Task: estimate the r2SCAN result for FeCr3S6 (iron chromium sulfide) in #148.
Answer: formation enthalpy -0.90 eV per atom